Computed values

At the DFT-PBEsol level, Rh7Sn3 in C2/m (-1.5% uniaxial strain along [010]) shows a theoretical E_g of 0.00 eV. According to DD-r²SCANH, tetragonal C4CoCsO4 in I-4 (-0.5% biaxial strain in the (001) plane) has a theoretical E_g of 6.72 eV.